Simulation summary

Crystal & Space group & Case & Functional & Remark & Formation energy [eV] \\
\hline
Si2CN4 & Aea2, No. 41 & neutral vacancy on the Si sublattice, 28-atom cell, from the pure elements & PBE & - & 11.45 \\
ordered Cs0.5K0.5HF2 & I422, No. 97 & neutral vacancy on the Cs sublattice, under -1.5% of biaxial strain in the (001) plane, 32-atom cell, from the pure elements & PBE+D3 & doubtful: it includes the strain energy of another functional's geometry & 6.79 \\
Na2MnZnSb2 & P-4m2, No. 115 & neutral vacancy on the Zn sublattice, 24-atom cell, from the pure elements & PBE & - & 1.29 \\
ordered GaTe0.5Se0.5 & P63mc, No. 186 & neutral vacancy on the Ga sublattice (next to 1 Ga and 3 Se), 72-atom cell, from the pure elements & PET-OMat-S (machine-learned potential) & doubtful: it includes the strain energy of another functional's geometry & 1.66 \\
ScAlCS & Pmm2 & neutral Sc vacancy, 32-atom cell, from the pure elements & PBE & - & 5.73 \\
CuPt-ordered In0.5Al0.5P & - & neutral vacancy on the In sublattice, 28-atom cell, from the pure elements & MACE-MPA-0+D3(BJ) (machine-learned potential) & - & 2.84 \\
W2Mo3S3Se7 & Cm & neutral W vacancy (next to 2 S and 4 Se), 30-atom cell, from the pure elements & r2SCAN+D3(BJ) & - & 5.48 \\
Ta2Nb4AsP5 & Cm, No. 8 & neutral As-on-P antisite (site 2 of 5), 36-atom cell, from the pure elements & SevenNet-0 (machine-learned potential) & - & 0.80 \\
SrCuSb & P63/mmc & neutral Sb-on-Cu antisite, 24-atom cell, from the pure elements & r²SCAN & - & 1.13 \\
WGeSi & Amm2, No. 38 & neutral vacancy on the Ge sublattice (next to 2 Ge, 3 Si and 5 W), 24-atom cell, from the pure elements & PBEsol & - & 1.93 \\
Al2BP3 & I-4m2, No. 119 & neutral vacancy on the B sublattice, 30-atom cell, from the pure elements & PET-OMat-S (machine-learned potential) & - & 2.23 \\
boron nitride & P-6m2, No. 187 & neutral vacancy on the N sublattice (site 1 of 2), 48-atom cell, B-rich & rSCAN & doubtful: it includes the strain energy of another functional's geometry & 5.51 \\
GaAl5As6 & C2/m & neutral Ga-on-Al antisite (site 2 of 3), 36-atom cell, from the pure elements & r²SCAN & doubtful: it includes the strain energy of another functional's geometry & 0.69 \\
SrAuSi3 & I4mm, No. 107 & neutral vacancy on the Sr sublattice, 25-atom cell, from the pure elements & MACE-MPA-0 (machine-learned potential) & - & 2.76 \\
ordered Ni2Ge0.25Si0.75 & Pm, No. 6 & neutral vacancy on the Si sublattice (site 3 of 3), 24-atom cell, from the pure elements & PBE & doubtful: it includes the strain energy of another functional's geometry & 1.79 \\
orthorhombic palladium monosilicide & - & neutral vacancy on the Pd sublattice, 32-atom cell, Pd-rich & PBE & - & 2.02 \\